Simulation summary

Compound; Space group; Case; Method; Remark; E − E(R-3m order, 100% unlike pairs) [meV/atom]
Al1 Nb2 Ru4 Ti1; R-3m; R-3m configuration, 50% heteroatomic pairs; r2SCAN+SOC; doubtful: it includes the strain energy of another functional's geometry; 15.41